Simulation summary

Zn2SSe (I-42d), -0.5% biaxial strain in the (110) plane
functional: r2SCAN
lowest optical phonon at the zone centre (negative if imaginary): 79.33 cm⁻¹

Ba3Bi2O8 (R-3m)
functional: HSE06+BSE
binding energy of the lowest direct exciton: 0.710 eV
energy of the lowest bright exciton: 2.421 eV

RuRhPt4Al6 (I4/mmm)
functional: PET-OMat-S (machine-learned potential)
formation energy: -0.95 eV/atom

BaAuMg2Si (I4mm)
functional: PBEsol
formation energy: -0.51 eV/atom

Ba3ZrTi2O9 (P-3m1)
functional: HSE06
calculated band gap: 3.64 eV

ZrAgIn (F-43m)
functional: RPA@r2SCAN
formation energy: -0.09 eV/atom

MgHg3Te4 (P-43m)
functional: PBEsol
remark: without LO-TO splitting
highest zone-center phonon: 241 cm-1

CsRbAg2S2 (P4mm)
functional: PBEsol
remark: without LO-TO splitting
highest zone-center phonon: 220 cm-1

SrSnO3 (Imma), +2.25% shear strain between [010] and [100]
functional: HSE06
calculated band gap: 3.47 eV
lab value: unstrained SrSnO3 (Pnma): band gap 3.93 eV

Ba3MgCd2O6 (C2)
functional: PBEsol
electron effective mass: 0.43 m_e

In3AlNAs3 (Cm)
functional: PBEsol
remark: without LO-TO splitting
highest zone-center phonon: 465 cm-1

HfZrRh2As2 (R3m), on the lattice of HfZrRh2Sb2
functional: HSE06
calculated band gap: 0.67 eV